Calculated properties

H-terminated Si(100)-(2×1) (one H per dimer atom), gain peak (mostly the antisymmetric C-H stretch of CH3 bonded to C) in the infrared difference spectrum (after less before, reacting groups only, field normal to the surface, 20 cm-1 line width) of the step Si-H* + Hf(NEtMe)4 → Si-NEtMe* + HfH(NEtMe)3, simulation cell of 1.2 nm² by r²SCAN+rVV10 (remark: not checked against measurements; this method's intensities are noisy on Si and Ge, and weak ones by twofold or more; the product may have lower forms) -> per-cell gain in infrared absorption intensity, given as that of one equally tall line 13 km/mol
TiSi2 (Cmcm), F migration by the interstitial mechanism, in the slowest direction, along [010] by PBEsol + harmonic transition-state theory on rescaled r²SCAN geometries and vibrations (remark: not checked against measurements; most of the impurity would be trapped at vacancies, so a measured diffusivity would be lower) -> log10 of the diffusion coefficient in m²/s at 100 °C -13.3, log10 of the diffusion coefficient in m²/s at 400 °C -10.0, log10 of the diffusion coefficient in m²/s at 800 °C -8.6, effective activation energy of diffusivity, −kB d(ln D)/d(1/T), at 400 °C 0.53 eV, log10 D0 (D0 in m²/s, T = 400 °C) -6.1
the reaction CH3CHC* → CH2CHC* + H* on Ir(111) by optB88-vdW//rev-vdW-DF2 (remark: the same calculation in rev-vdW-DF2 missed its lab check) -> Ea from the adsorbed reactant 0.88 eV
methylated a-SiO2 (SiOCH model) with 2.8 Si-CH3 and 1.4 OH per nm², reaction OH* + imidazole → N2C3H3* + H2O, 1.45 nm² supercell, gas pressure 10 Pa by transition-state theory on ωB97M-V//r²SCAN+rVV10 (remark: r2SCAN+rVV10 missed its lab check on sticking probabilities; one patch of a glass that a learned potential made; the slab may have a lower form) -> log10(net TOF / s⁻¹) at 150 °C, without competing reactions -16.5, log10(net TOF / s⁻¹) at 250 °C, without competing reactions -13.4, log10(net TOF / s⁻¹) at 350 °C, without competing reactions -11.3, log10(net TOF / s⁻¹) at 450 °C, without competing reactions -9.8